First-principles data

Q: What does HSE06 give for CeFeGe₂ [#63] (on the lattice of CeFeSi2) (remark: doubtful: the k-mesh, or the interpolation on it, may be too coarse)?
A: The density of states within about 0.2 eV of the Fermi energy is 0.597 states/eV per atom.